First-principles data

r2SCAN run on Ni1 Te1 (R3m) finished: real part of the dielectric function at 633 nm = -7.4, ε″(633 nm) = 19
r2SCAN run on Al3 Ir1 Ni2 Sc3 (P-62m) finished: real part of the dielectric function at 633 nm = 1.4, ε″(633 nm) = 19
r2SCAN run on Ag1 Au6 Ga1 Sr2 (C2/m) finished: real part of the dielectric function at 633 nm = -8.7, ε″(633 nm) = 17
r2SCAN run on HfTa5Mn6 (Cmmm) finished: real part of the dielectric function at 633 nm = 21, ε″(633 nm) = 33
r2SCAN run on Ag4 Au2 Sn3 (C2/m) finished: real part of the dielectric function at 633 nm = -12, ε″(633 nm) = 22
r2SCAN run on Sc2RhAs2 (P63/mmc) finished: real part of the dielectric function at 633 nm = 10, ε″(633 nm) = 13
r2SCAN run on Au1 Cu1 Hf1 Mg1 (F-43m) finished: real part of the dielectric function at 633 nm = -4.0, ε″(633 nm) = 10
r2SCAN run on Ag2 Br2 F1 (Pnma) finished: real part of the dielectric function at 633 nm = -0.18, ε″(633 nm) = 1.4
r2SCAN run on YPd4In2Ga (R-3m) finished: real part of the dielectric function at 633 nm = -4.8, ε″(633 nm) = 8.7
r2SCAN run on Ga1 Rh1 V1 (P6_3/mmc) finished: real part of the dielectric function at 633 nm = -3.2, ε″(633 nm) = 33
r²SCAN+rVV10 run on Bi1 Ga1 In1 (P2_1/m) finished: real part of the dielectric function at 633 nm = -26, ε″(633 nm) = 33
r2SCAN run on AgSe (C2/c) finished: real part of the dielectric function at 633 nm = -3.7, ε″(633 nm) = 11
r2SCAN run on CeAg2Ge2 (I4/mmm) finished: real part of the dielectric function at 633 nm = 0.31, ε″(633 nm) = 18
r2SCAN run on C5 Ta1 Ti4 (I4/m) finished: real part of the dielectric function at 633 nm = 12, ε″(633 nm) = 16
r2SCAN run on Sc4NiPt5 (C2/m) finished: real part of the dielectric function at 633 nm = -0.16, ε″(633 nm) = 19
r²SCAN+rVV10 run on Ca6YSe8 (Fm-3m) finished: real part of the dielectric function at 633 nm = 4.1, ε″(633 nm) = 0.05
r²SCAN+rVV10 run on CaLaRh (R-3m) finished: real part of the dielectric function at 633 nm = -1.1, ε″(633 nm) = 14
r2SCAN run on Ag1 Au1 La1 Sn1 (F-43m) finished: real part of the dielectric function at 633 nm = -9.9, ε″(633 nm) = 9.7
r2SCAN run on Cu4 Hf1 Sc1 (P4/mmm) finished: real part of the dielectric function at 633 nm = 6.2, ε″(633 nm) = 21
r2SCAN run on Hf4 Sc3 (P6_3/m) finished: real part of the dielectric function at 633 nm = 4.4, ε″(633 nm) = 21
r2SCAN run on YAgAu3 (P21/m) finished: real part of the dielectric function at 633 nm = -6.4, ε″(633 nm) = 14
r2SCAN run on Ca3Cu8Zn (R3m) finished: real part of the dielectric function at 633 nm = -9.2, ε″(633 nm) = 12
r2SCAN run on Al3 Sr1 Zn1 (I-4m2) finished: real part of the dielectric function at 633 nm = 5.0, ε″(633 nm) = 30
r2SCAN run on Al7 Au2 Ca3 (R-3m) finished: real part of the dielectric function at 633 nm = -8.3, ε″(633 nm) = 20